Computed values

compound, system, functional, remark, result
"aqueous cleavage of the Si-C bond of Si(OH)3-C≡CH (a cluster model of a low-k film, as made or after a plasma) by F⁻", "3 extra explicit H2O, [etchant] = 1 M, associative pathway", ωB97M-V/C-PCM//B3LYP-D4, this method missed its lab check, "Gibbs free energy of the reactant complex relative to the separated reactants at 25 °C 0.0 kJ/mol; ΔG‡(TS1) vs. separated reactants (Si–F formation, 25 °C) 25.8 kJ/mol; ΔG of the first intermediate (adduct) vs. separated reactants at 25 °C 9.6 kJ/mol; Gibbs energy of the second transition state relative to the separated reactants (Si-C breaks, 25 °C) 45.0 kJ/mol; Gibbs energy of the 2nd intermediate with respect to the infinitely separated reactants at 25 °C (bond ruptured, new group attached to the centre) 15.9 kJ/mol; G_rel of the 3rd TS (2 H transfers, T = 25 °C, separated reactants as reference) 23.8 kJ/mol"
F⁻-assisted hydrolysis of the Si–Si bond in the silicon cluster model SiH(SiH3)2-SiH3 in aqueous solution, "3 extra explicit H2O, [etchant] = 1 M, associative pathway", ωB97M-V/C-PCM//B3LYP-D4, this method missed its lab check, "Gibbs free energy of the reactant complex relative to the separated reactants at 25 °C 38.1 kJ/mol; free energy of activation from the separated reactants to the first transition state at 25 °C (Si–O bond formation with 2 hydrogen transfers) 99.4 kJ/mol; ΔG of the first intermediate (adduct) vs. separated reactants at 25 °C 86.1 kJ/mol; relative Gibbs energy of TS2 (Si-Si cleavage, 25 °C, separated reactants = 0) 120.4 kJ/mol; Gibbs energy of the 2nd intermediate with respect to the infinitely separated reactants at 25 °C (bond ruptured, new group attached to the centre) 105.6 kJ/mol; G_rel of the 3rd TS (3 H transfers, T = 25 °C, separated reactants as reference) 106.1 kJ/mol"
aqueous SiF3-F + NH3 reaction (Si-F cleavage), "3 extra explicit H2O, [etchant] = 1 M, associative pathway", LC-ωPBE-D3(BJ)/SMD//B3LYP-D4, this method missed its lab check, "Gibbs free energy of the reactant complex relative to the separated reactants at 25 °C 32.0 kJ/mol; ΔG of the first intermediate (adduct) vs. separated reactants at 25 °C -69.4 kJ/mol; Gibbs free energy of TS2 (2 H transfers) relative to the separated reactants at 25 °C -20.3 kJ/mol; relative Gibbs energy of the adduct INT2 (25 °C, separated reactants as zero) -16.9 kJ/mol; free-energy change at 25 °C on going from the isolated reactants to the third transition state (formation of the Si-N bond) 6.9 kJ/mol; Gibbs free energy of the third intermediate (adduct) relative to the separated reactants at 25 °C -56.1 kJ/mol"
the aqueous oxidation of the Si-C bond of Si(OH)3-CH2SiH3 (a cluster model of SiC or SiCO) by H2O2, "3 further explicit waters, etchant at 1 mol/L, multistep oxidation", ωB97M-V/SMD//B3LYP-D4, this method missed its lab check, "Gibbs free energy of the reactant complex relative to the separated reactants at 25 °C 17.3 kJ/mol; ΔG of the adduct intermediate with respect to the separate reactants at 25 °C 100.6 kJ/mol; Gibbs energy of the second transition state relative to the separated reactants (C-O forms, Si-C breaks, O-O breaks and H transfer, 25 °C) 164.3 kJ/mol; free energy of the product complex with respect to the isolated reactants at 25 °C -295.5 kJ/mol"
the aqueous cleavage of the Si-O bond of Si(OSiH3)2(OH)-OSiH3 (a cluster model of SiO2) by NH2OH (by its O), "3 further explicit waters, etchant at 1 mol/L, associative path", ωB97M-V/C-PCM//B3LYP-D4, this method missed its lab check, "Gibbs free energy of the reactant complex relative to the separated reactants at 25 °C 32.8 kJ/mol; ΔG‡(TS1) vs. separated reactants (Si–O formation, 25 °C) 50.6 kJ/mol; ΔG of the first intermediate (adduct) vs. separated reactants at 25 °C 37.1 kJ/mol; relative Gibbs energy of the adduct INT2 (25 °C, separated reactants as zero) 93.7 kJ/mol; free energy of the product complex with respect to the isolated reactants at 25 °C 51.0 kJ/mol"
aqueous oxidation of the Si-Si bond of SiF-Si under the dimer of a nine-atom cage cut from Si(100) and capped with H (a cluster model of silicon) by peracetic acid, "1 M etchant, +3 explicit H2O, multi-step oxidation", r2SCAN-D4/SMD//B3LYP-D4, this method missed its lab check, "Gibbs free energy of the reactant complex relative to the separated reactants at 25 °C 27.8 kJ/mol; Gibbs energy of activation for TS1 measured from the separated reactants (Si-O formation and H transfer, 25 °C) 58.6 kJ/mol; ΔG of the adduct intermediate with respect to the separate reactants at 25 °C 55.1 kJ/mol; free energy of the second transition state (Si–O bond forming, Si–Si and O–O bonds breaking, hydrogen transfer) with respect to the isolated reactants at 25 °C 46.7 kJ/mol; free energy of the product complex with respect to the isolated reactants at 25 °C -474.2 kJ/mol"
wet-chemical oxidation of SiGe by aqueous peracetic acid as modeled at the Ge-H bond of the Ge(GeH3)2(SiH3)-H cluster, "oxidation in a single elementary step, 1 molar etchant, 3 more waters included explicitly", ωB97M-V/C-PCM//B3LYP-D4, this method missed its lab check, Gibbs free energy of the reactant complex relative to the separated reactants at 25 °C 39.7 kJ/mol; free energy of the product complex with respect to the isolated reactants at 25 °C -313.1 kJ/mol
HF2⁻-mediated Y–O bond scission in the Y2O3 model cluster Y(OH)F(H2O)-OY(OH)2(H2O) in water, "1 M etchant, 3 more waters treated explicitly, bond from the metal to the incoming group forms first", PBE0-D3(BJ)/SMD//B3LYP-D4, "this method missed its lab check; includes the metal's uptake of water; the metal may hold too few waters; forms with a further bridge, which can be much lower, were left out", "Gibbs free energy of the reactant complex relative to the separated reactants at 25 °C -75.1 kJ/mol; ΔG‡(TS1) vs. separated reactants (Y–F formation, 25 °C) -51.9 kJ/mol; ΔG(INT1) at 25 °C relative to separated reactants (scissile bond intact, incoming non-water ligand coordinated to the metal) -100.6 kJ/mol; Gibbs free energy of TS2 (Y–F bond formation) relative to the separated reactants at 25 °C -68.8 kJ/mol; free energy of intermediate 2, with the bond unbroken and a new non-aqua ligand on the metal centre, relative to the isolated reactants at 25 °C -112.2 kJ/mol; free energy of the product complex with respect to the isolated reactants at 25 °C -86.5 kJ/mol"
hydrolytic Hf–N bond cleavage with H3O⁺ in acidic aqueous solution (oxidised hafnium nitride surface modelled as a Hf(OH)3-NHHf(OH)3 cluster), "hydrolysis reaction, 3 additional explicit waters, etchant concentration 1 mol/L", r2SCAN-D4/SMD//B3LYP-D4, "this method missed its lab check; includes the metal's uptake of water; the metal may hold too few waters; forms with a further bridge, which can be much lower, were left out", Gibbs free energy of the reactant complex relative to the separated reactants at 25 °C -169.9 kJ/mol; free energy of the product complex with respect to the isolated reactants at 25 °C -237.0 kJ/mol
aqueous Si–C hydrolysis by H2O in SiC or SiCO modeled as a Si(CH2SiH3)(OH)2-CH2SiH3 cluster, "adduct-free direct route in pure H₂O, 3 explicit waters in addition to the reactants", ωB97M-V/SMD//B3LYP-D4, this method missed its lab check, "Gibbs free energy of the reactant complex relative to the separated reactants at 25 °C 10.1 kJ/mol; Gibbs energy of the transition state relative to the separated reactants (Si-O forms, Si-C breaks and 4 H transfers, 25 °C) 189.2 kJ/mol; free energy of the product complex with respect to the isolated reactants at 25 °C -69.8 kJ/mol"
cleavage of the Ge–O bond by HF in water for the Ge(OH)F2-OGe(OH)3 cluster model of GeO2, "3 extra explicit H2O, [etchant] = 1 M, associative pathway", ωB97M-V/C-PCM//B3LYP-D4, this method missed its lab check, "Gibbs free energy of the reactant complex relative to the separated reactants at 25 °C 32.9 kJ/mol; ΔG of the first intermediate (adduct) vs. separated reactants at 25 °C -8.7 kJ/mol; Gibbs free energy of TS2 (Ge–O bond formation) relative to the separated reactants at 25 °C 16.4 kJ/mol; relative Gibbs energy of the adduct INT2 (25 °C, separated reactants as zero) -15.8 kJ/mol; Gibbs free energy of the third intermediate (adduct) relative to the separated reactants at 25 °C -7.4 kJ/mol; Gibbs free energy of the fourth intermediate (adduct) relative to the separated reactants at 25 °C 7.8 kJ/mol"
"Ge(GeH3)F2-H oxidation at the Ge-H bond (Ge cluster model, oxidant: H2O2, solvent: water)", "1 M etchant, +3 explicit H2O, multi-step oxidation", PBE0-D3(BJ)/SMD//B3LYP-D4, this method missed its lab check, "Gibbs free energy of the reactant complex relative to the separated reactants at 25 °C 26.1 kJ/mol; ΔG of the adduct intermediate with respect to the separate reactants at 25 °C 43.9 kJ/mol; relative Gibbs energy of TS2 at 25 °C (forming H–O, breaking Ge–H and O–O, separated reactants = 0) 118.5 kJ/mol; free energy of the product complex with respect to the isolated reactants at 25 °C -364.8 kJ/mol"
"aqueous cleavage of the Ga-O bond of Ga(OH)2(H2O)-OSn(OH)3 (a cluster model of an oxide of In, Ga, Zn or Sn, such as IGZO or ITO) by oxalic acid", "1 M etchant, 3 more waters treated explicitly, bond from the metal to the incoming group forms first", LC-ωPBE-D3(BJ)/SMD//B3LYP-D4, "this method missed its lab check; includes the metal's uptake of water; the metal may hold too few waters; forms with a further bridge, which can be much lower, were left out", "Gibbs free energy of the reactant complex relative to the separated reactants at 25 °C -65.8 kJ/mol; ΔG‡(TS1) vs. separated reactants (Ga–O formation, 25 °C) -60.7 kJ/mol; ΔG(INT1) at 25 °C relative to separated reactants (scissile bond intact, incoming non-water ligand coordinated to the metal) -76.2 kJ/mol; Gibbs free energy of TS2 (Ga–O bond formation) relative to the separated reactants at 25 °C -64.1 kJ/mol; free energy of intermediate 2, with the bond unbroken and a new non-aqua ligand on the metal centre, relative to the isolated reactants at 25 °C -125.3 kJ/mol; Gibbs energy ΔG of the Ga–O bond-breaking transition state TS3 at 25 °C referenced to infinitely separated reactants -62.5 kJ/mol"
the aqueous oxidation of the Ge-Si bond of Ge(SiH3)(OH)2-SiH3 (a cluster model of SiGe) by H2O2 with HF, "3 further explicit waters, etchant at 1 mol/L, its parts already together, multistep oxidation", LC-ωPBE-D3(BJ)/SMD//B3LYP-D4, this method missed its lab check, "Gibbs free energy of the reactant complex relative to the separated reactants at 25 °C 16.3 kJ/mol; free energy of activation from the separated reactants to the first transition state at 25 °C (Ge–F bond formation with 2 hydrogen transfers) 38.4 kJ/mol; ΔG of the first intermediate (adduct) vs. separated reactants at 25 °C 40.0 kJ/mol; Gibbs energy of the second transition state relative to the separated reactants (Si-F forms and Ge-F breaks, 25 °C) 57.5 kJ/mol; Gibbs energy of the second intermediate relative to the separated reactants (with the bond whole, 25 °C) 48.6 kJ/mol; Gibbs free energy change from the isolated reactants to the third transition state (coupled Ge-Si cleavage and H transfer) at 25 °C 72.5 kJ/mol"
aqueous cleavage of the Si-Si bond of Si(OSiH3)(SiH3)(OH)-SiH3 (a cluster model of silicon with oxygen) by F⁻, "3 extra explicit H2O, [etchant] = 1 M, associative pathway", ωB97M-V/SMD//B3LYP-D4, this method missed its lab check, "Gibbs free energy of the reactant complex relative to the separated reactants at 25 °C 19.2 kJ/mol; ΔG‡(TS1) vs. separated reactants (Si–F formation, 25 °C) 48.5 kJ/mol; ΔG of the adduct intermediate with respect to the separate reactants at 25 °C 23.0 kJ/mol; Gibbs free energy of TS2 (Si–Si cleavage and H transfer) relative to the separated reactants at 25 °C 40.2 kJ/mol; free energy of the product complex with respect to the isolated reactants at 25 °C -87.1 kJ/mol"
"Ge–Ge bond cleavage in GeH2(GeH3)-GeH3 (Ge cluster model) by H2O, assisted by HF, in aqueous solution", "adduct-free direct pathway, 1 M etchant, 3 added explicit waters", LC-ωPBE-D3(BJ)/SMD//B3LYP-D4, this method missed its lab check, "Gibbs free energy of the reactant complex relative to the separated reactants at 25 °C 25.2 kJ/mol; Gibbs energy of the transition state relative to the separated reactants (Ge-O forms, Ge-Ge breaks and H transfer, 25 °C) 177.1 kJ/mol; free energy of the product complex with respect to the isolated reactants at 25 °C 40.7 kJ/mol"
aqueous cleavage of the Si-O bond of SiF2-O in the ring SiF2O(SiH2O)3 (a cluster model of SiO2) by HF with H3O⁺, "reactants plus 3 explicit H2O, preformed etchant complex conc. 1 M, associative mechanism", PBE0-D3(BJ)/SMD//B3LYP-D4, this method missed its lab check, "Gibbs free energy of the reactant complex relative to the separated reactants at 25 °C 34.4 kJ/mol; Gibbs energy of activation for TS1 measured from the separated reactants (Si-F formation and H transfer, 25 °C) 60.1 kJ/mol; ΔG of the first intermediate (adduct) vs. separated reactants at 25 °C 47.6 kJ/mol; relative Gibbs energy of the adduct INT2 (25 °C, separated reactants as zero) 52.8 kJ/mol; Gibbs free energy of the third intermediate (adduct) relative to the separated reactants at 25 °C 58.7 kJ/mol; free energy of the product complex with respect to the isolated reactants at 25 °C 48.0 kJ/mol"
Si–O bond cleavage in Si(OH)3-OAs(OH)2 (a cluster model of As-doped oxide) by aqueous HF, "3 extra explicit H2O, [etchant] = 1 M, associative pathway", ωB97M-V/C-PCM//B3LYP-D4, this method missed its lab check, "Gibbs free energy of the reactant complex relative to the separated reactants at 25 °C 17.6 kJ/mol; ΔG‡(TS1) vs. separated reactants (Si–F formation, 25 °C) 49.0 kJ/mol; ΔG of the adduct intermediate with respect to the separate reactants at 25 °C 32.3 kJ/mol; G_rel of transition state 2 (H transfer and Si–O bond rupture, 25 °C, zero at the isolated reactants) 40.7 kJ/mol; free energy of the product complex with respect to the isolated reactants at 25 °C -2.1 kJ/mol"
the aqueous cleavage of the Si-C bond of Si(OSiH3)3-CH3 (a cluster model of a low-k organosilicate) by water (helped by ethylenediamine), "3 further explicit waters, etchant at 1 mol/L, associative path", PBE0-D3(BJ)/SMD//B3LYP-D4, this method missed its lab check, "Gibbs free energy of the reactant complex relative to the separated reactants at 25 °C 27.9 kJ/mol; Gibbs energy of activation for TS1 measured from the separated reactants (Si-O formation and H transfer, 25 °C) 75.2 kJ/mol; ΔG of the adduct intermediate with respect to the separate reactants at 25 °C 55.0 kJ/mol; free energy of the second transition state (Si–C bond breaking and hydrogen transfer) relative to the isolated reactants at 25 °C 153.7 kJ/mol; free energy of the product complex with respect to the isolated reactants at 25 °C -72.2 kJ/mol"
Si–O bond cleavage in the silicon oxynitride cluster model Si(NHSiH3)(OSiH3)(OH)-OSiH3 by H3PO4 in aqueous solution, "3 extra explicit H2O, [etchant] = 1 M, associative pathway", PBE0-D3(BJ)/SMD//B3LYP-D4, this method missed its lab check, "Gibbs free energy of the reactant complex relative to the separated reactants at 25 °C 23.7 kJ/mol; ΔG of the first intermediate (adduct) vs. separated reactants at 25 °C 0.3 kJ/mol; relative Gibbs energy of the adduct INT2 (25 °C, separated reactants as zero) 55.2 kJ/mol; Gibbs energy ΔG of the Si–O bond-breaking transition state TS3 at 25 °C referenced to infinitely separated reactants 64.4 kJ/mol; free energy of the product complex with respect to the isolated reactants at 25 °C 20.1 kJ/mol"
the aqueous cleavage of the As-O bond of As(OH)2-OAs(OH)2 (a cluster model of the native oxide of a III-V compound of As) by F⁻, "3 further explicit waters, etchant at 1 mol/L, associative path", r2SCAN-D4/SMD//B3LYP-D4, this method missed its lab check, "Gibbs free energy of the reactant complex relative to the separated reactants at 25 °C 3.2 kJ/mol; ΔG of the adduct intermediate with respect to the separate reactants at 25 °C 45.6 kJ/mol; Gibbs energy at 25 °C of the second transition state, where the arsenic–oxygen bond breaks, referenced to infinitely separated reactants 51.4 kJ/mol; free energy of the product complex with respect to the isolated reactants at 25 °C 21.8 kJ/mol"
hydrolysis of the Si-Si bond in Si(SiH3)3-SiH3 (a cluster model of silicon) in aqueous solution, "adduct-free direct route in pure H₂O, 3 explicit waters in addition to the reactants", PBE0-D3(BJ)/SMD//B3LYP-D4, this method missed its lab check, "Gibbs free energy of the reactant complex relative to the separated reactants at 25 °C 21.6 kJ/mol; ΔG‡ relative to separated reactants at 25 °C (TS1: Si–O forming, Si–Si breaking, H transfer) 151.0 kJ/mol; Gibbs free energy change from the separated reactants to the bond-cleaved intermediate bearing a new group on the central atom at 25 °C 137.5 kJ/mol; free energy of the product complex with respect to the isolated reactants at 25 °C 1.0 kJ/mol"
aqueous Si–N cleavage of the Si(NH2)3-NHSiH3 cluster model of SiN_x with water as the reactant and H2SO4 as the promoter, "reactants plus 3 explicit H2O, preformed etchant complex conc. 1 M, associative mechanism", ωB97M-V/C-PCM//B3LYP-D4, this method missed its lab check, "Gibbs free energy of the reactant complex relative to the separated reactants at 25 °C -31.8 kJ/mol; ΔG‡(TS1) vs. separated reactants (Si–O formation, 25 °C) -30.5 kJ/mol; ΔG of the first intermediate (adduct) vs. separated reactants at 25 °C -57.8 kJ/mol; relative Gibbs energy of the adduct INT2 (25 °C, separated reactants as zero) -89.2 kJ/mol; TS3 free energy referenced to the free reactants (H transfer, 25 °C) -84.3 kJ/mol; Gibbs free energy of the third intermediate (adduct) relative to the separated reactants at 25 °C -103.5 kJ/mol"
"aqueous cleavage of the Si-O bond of Si-OH at a corner of the cage Si4O6, whose other corners bear H (a cluster model of SiO2) by HF2⁻", "3 extra explicit H2O, [etchant] = 1 M, associative pathway", ωB97M-V/C-PCM//B3LYP-D4, this method missed its lab check, "Gibbs free energy of the reactant complex relative to the separated reactants at 25 °C 14.6 kJ/mol; Gibbs energy of activation for TS1 measured from the separated reactants (Si-F formation and H transfer, 25 °C) 37.3 kJ/mol; ΔG of the first intermediate (adduct) vs. separated reactants at 25 °C 9.8 kJ/mol; ΔG‡ of TS2 (Si–O bond making with H transfer, 25 °C) measured from the separated reactants 23.4 kJ/mol; relative Gibbs energy of the adduct INT2 (25 °C, separated reactants as zero) 9.9 kJ/mol; Gibbs free energy change from the isolated reactants to the third transition state (coupled Si-O cleavage and H transfer) at 25 °C 23.6 kJ/mol"